Compound; Space group; System; Theory; Surface energy [J/m2]
Fe4Pd4Ni (100) surface; I4/mmm, No. 139; 8.0 Å film; EAM (force field); 1.87